Compound  System  Functional  Remark  Core-level Zn 2p3/2 binding energy (from the vacuum level of the adsorbate-free surface, calibrated to one measured line) [eV]
wurtzite ZnO(10-10) face after fluorination to 11.9 F atoms per nm²  surface Zn atom (bonded to 2 F and O, and to N of the adsorbate; 0.2 Å below the adsorbate-free surface's top heavy atom) beside intact adsorbed aniline, at a coverage of 0.75/nm²  HSE06 ΔSCF on r2SCAN+rVV10 geometries  its lab check passed, but had no case like this; the surface is metastable, as it has a lower form; its calibration, in a metal, may not carry over; a bond of the surface opens  1028.90
MgO with a hydroxylated (111) face carrying bridging OH at an areal density of 13.1 nm⁻²  Zn atom (bonded to 2 C, and to O of the surface) of intact adsorbed ZnEt2, at a coverage of 1.09/nm²  HSE06 ΔSCF on r2SCAN+rVV10 geometries  its lab check passed, but had no case like this; its calibration, in a metal, may not carry over  1024.71